The band of the Si-O stretch of OH bonded to Si (mixed with the motion of the slab's own bonds; bend of OH bonded to Si; the higher in wavenumber of 2 such; one mode per cell) at the reacting site before the step O-MoCl4* + H2O → O-MoCl3(OH)* + HCl (earlier: MoCl5 binds at O-H and loses Cl as HCl) on α-cristobalite SiO2(101) slab bearing 4.9 single silanols (≡Si-OH) per square nanometer of surface (computational cell 1.6 nm² in area) was studied in rev-vdW-DF2, where its average length of the stretching bonds equals 1.636 Å.

The band of the Si-H stretch of SiH bonded to three Si (one mode per cell) at the reacting site before the step H* + Cl* → HCl(g) (at neighbouring atoms of two dimers in one row (Si-H and Ge-Cl)) on otherwise unpassivated Si(001)-2×1 surface (computational cell 2.4 nm² in area) was studied in PBEsol, where its average length of the stretching bonds equals 1.504 Å.

Within PBEsol, the band of the antisymmetric N-H stretch of weakly hydrogen-bonded NH2 bonded to Si (4 modes per cell) at the reacting site before the step N-MoF5* + N2H4 → N-MoF4(NHNH2)* + HF (earlier: MoF6 binds at N-H and loses F as HF; one surface proton had also moved) on β-Si3N4(0001) with 6.0 NH2/nm² and 6.0 NH/nm² (computational cell 1.5 nm² in area) is found to have an average length of the stretching bonds of 1.021 Å.

The band of the O-H stretch of hydrogen-bonded OH bonded to two Hf (the higher in wavenumber of 2 such; one mode per cell) at the reacting site after the step O-H* + MoO2Cl2 → O-MoO2Cl* + HCl on hydroxylated (-111) face of monoclinic-phase HfO2 with singly coordinated OH at 2.3 nm⁻² and bridging OH at 2.3 nm⁻² (computational cell 1.3 nm² in area) was studied in r²SCAN+rVV10 (remark: the product may have lower forms), where its average length of the stretching bonds equals 0.969 Å, its axial component of the bond's Cartesian interatomic force constant equals 46.0 eV/Å² and its H···O hydrogen-bond length equals 2.10 Å.

The band of the Al-O stretch of OH bonded to two Al (mixed with the bend of OH bonded to two Al; motion of the slab's own bonds; 5 modes per cell) at the reacting site before the step O-H* + O-HfCl3* → (O)2HfCl2* + HCl (earlier: HfCl4 binds at O-H and loses Cl as HCl) on hydroxylated α-Al2O3(0001), with 15.3 bridging OH per nm² (1.4 nm² cell) was studied in rev-vdW-DF2, where its average length of the stretching bonds equals 1.815 Å.

Within PBEsol, the band of the O-H stretch of OH bonded to Ge (one mode per cell) at the reacting site after the step O-H* + Hf(NEtMe)4 → O-Hf(NEtMe)3* + HNEtMe on Ge(100)-(2×1) with coadsorbed OH and H (one pair per dimer, all OH along one edge of the dimer row) (computational cell 1.3 nm² in area) (remark: the product may have lower forms) is found to have an average length of the stretching bonds of 0.979 Å.